{"compound": "cadmium telluride", "space_group": "#216", "system": "Cu interstitial at the Te-core 30° Shockley partial dislocation, 1/6⟨112⟩ Burgers vector, ⟨110⟩ line direction, (111) glide plane, lowest-energy core among those tried, defects 18.5 Å apart along the line", "method": "HSE06 on r²SCAN geometries", "remark": "not checked against measurements", "most stable charge state at the dislocation core with the Fermi level 57% of the way up the gap [e]": 1, "most stable charge state in the bulk with the Fermi level 57% of the way up the gap [e]": 1}